DFT results

[r²SCAN] ZrNiGe [Pnma]: smallest supercell area lattice-matched to diamond(001) within 2% = 152 Å², misfit strain for the best simple match to diamond(001) = 8.2 %